Computed values

DFT (LDA) gives Hf4RhAg in P4/mmm a density of states N(E) averaged over approximately E_F ± 0.4 eV of 0.580 states/eV per atom.
LAK gives In2Al2N3As in Pm a density of states N(E) averaged over approximately E_F ± 0.4 eV of 0.076 states/eV per atom.
hybrid DFT (HSE06) predicts that W3VSi2C6 in P3m1 (at 10 GPa) has a density of states N(E) averaged over approximately E_F ± 0.4 eV of 0.337 states/eV per atom.
r2SCAN+rVV10 predicts that Zr6CN5 in R32 (constrained to the Nb6CN5 lattice) has a density of states N(E) averaged over approximately E_F ± 0.4 eV of 0.496 states/eV per atom.
DFT (PBEsol) predicts that V3Ge2Sn in P3m1 (remark: doubtful) has a density of states N(E) averaged over approximately E_F ± 0.4 eV of 0.909 states/eV per atom, a degree of spin polarisation around E_F of 18.04 % and a largest on-site spin moment of 2.555 μ_B.
DFT (PBEsol) predicts that Mg2InHf3Ir6 in Immm has a density of states N(E) averaged over approximately E_F ± 0.4 eV of 0.268 states/eV per atom, a Hill shear modulus of 94.05 GPa, a Young's modulus (Voigt–Reuss–Hill average) of 245.2 GPa, a maximum phonon frequency at Γ (simulation cell) of 317.2 cm-1, an energy relative to the composition-weighted average of MgHfIr2 and InHfIr2 in their Fm-3m forms of 17.46 meV atom⁻¹ and a Poisson's ratio (Voigt–Reuss–Hill average) of 0.304.
optB88-vdW gives LaHfGe in Fmmm a density of states N(E) averaged over approximately E_F ± 0.4 eV of 1.237 states/eV per atom.
DFT (LDA) gives AuAg2 in C2/m a density of states N(E) averaged over approximately E_F ± 0.4 eV of 0.256 states/eV per atom.
hybrid DFT (HSE06) gives MoWV8 in P-1 a density of states N(E) averaged over approximately E_F ± 0.4 eV of 0.974 states/eV per atom and an energy relative to the composition-weighted average of MoV4 and WV4 in their I4/m forms of 0.438 meV atom⁻¹.
r2SCAN+SOC predicts that In7Sn2 in P-31m has a density of states N(E) averaged over approximately E_F ± 0.4 eV of 0.434 states/eV per atom.
DFT (PBEsol) predicts that Ge2SnSi5 in Cm has a density of states N(E) averaged over approximately E_F ± 0.4 eV of 0.078 states/eV per atom, a maximum phonon frequency at Γ (simulation cell) of 485.5 cm-1 and an energy relative to the composition-weighted average of GeSi3 and GeSn3 in their Cmme forms of 49.27 meV atom⁻¹.
DFT (PBEsol) predicts that NiPt5Co2 in I4/mmm has a density of states N(E) averaged over approximately E_F ± 0.4 eV of 1.300 states/eV per atom, a degree of spin polarisation around E_F of -52.60 %, a Hill shear modulus of 119.4 GPa, a Young's modulus (Voigt–Reuss–Hill average) of 310.5 GPa, a maximum phonon frequency at Γ (simulation cell) of 239.8 cm-1 and a largest on-site spin moment of 1.903 μ_B.
LDA (VWN) gives HfVN2 in P-6 (constrained to the NbVN2 lattice) a density of states N(E) averaged over approximately E_F ± 0.4 eV of 0.581 states/eV per atom.
rVV10 predicts that CdO in P3_221 (constrained to the HgO lattice) has a density of states N(E) averaged over approximately E_F ± 0.4 eV of 0.273 states/eV per atom and a maximum phonon frequency at Γ (simulation cell) of 378.4 cm-1.
vdW-DF-cx gives Fe2CoNi in F222 a density of states N(E) averaged over approximately E_F ± 0.4 eV of 1.090 states/eV per atom, a degree of spin polarisation around E_F of -26.93 % and a largest on-site spin moment of 2.560 μ_B.
BEEF-vdW gives Ta2AgCl12 in P-1 (remark: doubtful: the average over energy may be far from the value at the Fermi level itself, and can even change the other way) a density of states N(E) averaged over approximately E_F ± 0.4 eV of 0.238 states/eV per atom.
vdW-DF-C09 gives SnPbW2S8 in P1 a density of states N(E) averaged over approximately E_F ± 0.4 eV of 0.430 states/eV per atom and an energy relative to the composition-weighted average of SnWS4 and PbWS4 in their Cm forms of 7.646 meV atom⁻¹.
r2SCAN+SOC gives Cu5Sn in P2/m a density of states N(E) averaged over approximately E_F ± 0.4 eV of 0.268 states/eV per atom.
hybrid DFT (HSE06) gives Nb2VAl3 in C2/m a density of states N(E) averaged over approximately E_F ± 0.4 eV of 0.425 states/eV per atom, a Hill shear modulus of 65.52 GPa, a Young's modulus (Voigt–Reuss–Hill average) of 172.3 GPa, a maximum phonon frequency at Γ (simulation cell) of 332.3 cm-1, a Poisson's ratio (Voigt–Reuss–Hill average) of 0.315 and a speed of sound (longitudinal, polycrystalline) of 6.592 km/s.
rVV10 predicts that ZrNb2WS8 in P3m1 (remark: doubtful: two programs disagree under rVV10) has a density of states N(E) averaged over approximately E_F ± 0.4 eV of 0.467 states/eV per atom.
vdW-DF3-opt2 gives Sn7Ge in I-42m a density of states N(E) averaged over approximately E_F ± 0.4 eV of 0.510 states/eV per atom and an enthalpy of mixing ΔH_mix with respect to pure I41/amd tin and I41/amd germanium of 10.05 meV atom⁻¹.
vdW-DF-cx gives In4NSb2As in Pmm2 a density of states N(E) averaged over approximately E_F ± 0.4 eV of 0.221 states/eV per atom and an energy relative to the composition-weighted average of In4NAs3 and In4NSb3 in their Pmm2 forms of 31.87 meV atom⁻¹.
DFT (PBEsol) predicts that CuAgIn in Cc has a density of states N(E) averaged over approximately E_F ± 0.4 eV of 0.226 states/eV per atom and a maximum phonon frequency at Γ (simulation cell) of 224.1 cm-1.
HSE12s gives Zr4Nb4AlGa3 in Amm2 a density of states N(E) averaged over approximately E_F ± 0.4 eV of 0.676 states/eV per atom.